DFT results

We ran r²SCAN on GaScGe (Cmcm) (fixed ScSiGe cell) and found that its Debye temperature (elastic) is 339.7 K.
When Ta2Mg4O9 (P-3) is calculated with MACE-MPA-0 (machine-learned potential) (remark: doubtful), the Debye temperature (elastic) is 456.4 K.
When MnSnF6 (P-1) is calculated with GGA-PBEsol, the Debye temperature (elastic) is 285.1 K.
We ran GGA-PBEsol on PdLaSi2 (Cmcm) and found that its Debye temperature (elastic) is 365.0 K.
When Nb3InN (Cmcm) is calculated with r²SCAN, the Debye temperature (elastic) is 320.1 K.
When Cu2Mo2O7 (P-1) is calculated with PBE0-1/3, the Debye temperature (elastic) is 257.3 K.
When Y5P4S (Immm) is calculated with r²SCAN, the Debye temperature (elastic) is 447.4 K.
We ran GGA-PBEsol on SnCdK2Cl6 (R3) and found that its Debye temperature (elastic) is 178.5 K.
When ordered In0.75Al0.25P0.5As0.5 (P3m1) is calculated with GGA-PBEsol, the Debye temperature (elastic) is 287.4 K.
When Ca3BeN2O (P4/mmm) is calculated with GGA-PBEsol, the Debye temperature (elastic) is 567.6 K.
When ScYLi2Se4 (P2/m) is calculated with r²SCAN, the Debye temperature (elastic) is 310.5 K.
We ran GGA-PBEsol on Cu5Pt3 (Cmmm) and found that its Debye temperature (elastic) is 303.0 K.
When Ru5IrTaTi (Pmm2) (fixed TiTaIrCo5 cell) is calculated with r²SCAN, the Debye temperature (elastic) is 553.5 K.
When NiTlS (C2/m) is calculated with GGA-PBEsol, the Debye temperature (elastic) is 120.5 K.
We ran PET-OMAD-S (machine-learned potential) on Al3Ga3P2Sb4 (Cm) and found that its Debye temperature (elastic) is 289.4 K.
When Ga3Te2Se2 (C2/m) is calculated with r²SCAN, the Debye temperature (elastic) is 218.3 K.
We ran GGA-PBEsol on AlPt2Sc2 (Immm) (fixed Sc2Co2Al cell) and found that its Debye temperature (elastic) is 316.7 K.
When CdMg7S6Se2 (P3m1) is calculated with GGA-PBEsol, the Debye temperature (elastic) is 289.7 K.
We ran r²SCAN on Ga2CoZr (Cmcm) and found that its Debye temperature (elastic) is 418.3 K.
We ran PBEsol+D3(BJ) on GaBAs2 (P-4m2) and found that its Debye temperature (elastic) is 444.2 K.
We ran HSE on Zr4Ga3Al (Pmm2) and found that its Debye temperature (elastic) is 417.0 K.
When NbSc2LiO6 (P21/c) is calculated with GGA-PBEsol, the Debye temperature (elastic) is 556.2 K.
We ran r²SCAN on BiLa2Te (Cmme) and found that its Debye temperature (elastic) is 201.8 K.
We ran GGA-PBEsol on Cr2Ta2C3 (C2/m) and found that its Debye temperature (elastic) is 589.8 K.
We ran GGA-PBEsol on ordered In0.25Ga0.75P0.5Sb0.5 (Cmm2) and found that its Debye temperature (elastic) is 287.0 K.
When Al2CuCo (Cmme) is calculated with GGA-PBEsol, the Debye temperature (elastic) is 567.5 K.
We ran r²SCAN on Ga2CoTi (Cmcm) (fixed ZrCoGa2 cell) and found that its Debye temperature (elastic) is 362.8 K.
When ordered In0.8Ga0.2P0.2Sb0.8 (Imm2) is calculated with SevenNet-0 (machine-learned potential), the Debye temperature (elastic) is 164.1 K.
We ran GGA-PBEsol on Zn7CuO8 (P4/mmm) and found that its Debye temperature (elastic) is 473.8 K.
When Fe3Re5 (Cmmm) is calculated with DFT-LDA, the Debye temperature (elastic) is 445.8 K.
We ran r²SCAN on Ta5Hf3N8 (Amm2) and found that its Debye temperature (elastic) is 542.6 K.
When ordered Cd0.25Zn0.75S0.75Se0.25 (P3m1) is calculated with WC, the Debye temperature (elastic) is 266.2 K.